| compound | system | functional | remark | result |
|---|---|---|---|---|
| W-substituted beta-Ga2O3 (C2/m, Ga-site fraction 1.67%, dopant concentration 6.3×10²⁰ cm⁻³) | neutral dopant in a periodic supercell, site coordinated by 6 O, undoped r2SCAN lattice parameters, C_s site symmetry, without SOC | r²SCAN | not checked against measurements; dopant states pin the Fermi level, so the carrier count is an estimate | doping-induced shift of the lowest sublevel of the split conduction band edge (majority spin) -0.183 eV; spectral weight (lowest level of the split CB edge, majority spin) 11 %; shift ΔE of the second-lowest CBM-derived majority-spin level upon doping 0.043 eV; spectral weight of the second-lowest level into which the conduction band edge splits (majority spin) 86 % |
| TiN(111) covered by 2/3 ML O + 1/3 ML OH, both on the N sites that continue the bulk lattice | surface O atom (bonded to 3 Ti, and to Al of the adsorbate; level with the adsorbate-free surface's top heavy atom) beside intact adsorbed AlMe3, adsorbate coverage of 1.08 per nm² | RPBE ΔSCF on r²SCAN+rVV10 geometries | its lab check passed, but had no case like this; an idealized termination | O 1s core-level binding energy (CLBE, Fermi-level reference, aligned to one measured peak) 530.71 eV |